DFT results

compound & space group & case & method & remark & ionisation energy [eV] \\
\hline
Sn2CaS3(110) surface & I4/mmm & 5.7 Å thick film & optB88-vdW & - & 4.5 \\
AuYO2(10-10) surface & P63/mmc & 6.1 Å thick film & r2SCAN meta-GGA & - & 5.8 \\
Bi2Se2Te & - & P substituting for Se (6-fold site) in a sheet, 1 in 14 & HSE06 hybrid DFT & doubtful & 5.7 \\
SnAuLa(110) surface & F-43m & 4.9 Å thick film & r²SCAN+D3(BJ) & - & 3.3 \\
YK2O6I(110) surface & Fm-3m & 5.8 Å thick film & HSE12 & - & 7.0 \\
CsRbCaCl4 & - & (100) film, about 8 Å thick, with Ba for the outermost Ca & HSE06 hybrid DFT & - & 7.0 \\
Pt2SnVSe8 & C2/m & two-dimensional crystal, 2L & r²SCAN+rVV10 & - & 5.6 \\
ZrTl2Br6 & R-3 & two-dimensional crystal, 1L nanosheet & mTASK & - & 7.2 \\
CdK2O2(010) surface & Pbcn & 6.1 Å thick film & r²SCAN+D3(BJ)-ATM & doubtful: the cells may differ in a second way, such as a distortion that only some of them made, so their differences needn't come from the stated change & 2.6 \\
MgSb2F8 & C2/m & sheet, 1 layer & rVV10 & - & 7.1 \\
ordered PbS0.25Se0.75(100) surface & P21/m & 8.6 Å thick film & r²SCAN+rVV10 & - & 4.8 \\
SnAg2RaSe4(100) surface & I222 & 10.5 Å thick film & DFT (PBEsol) & doubtful: the cells may differ in a second way, such as a distortion that only some of them made, so their differences needn't come from the stated change & 5.0 \\